Calculated properties

| Crystal | Symmetry | Theory | Log moment slope with log volume | Hydrostatic bulk modulus [GPa] |
|---|---|---|---|---|
| SnCo<sub>8</sub> | No. 139 | r2SCAN | 0.42 | 181 |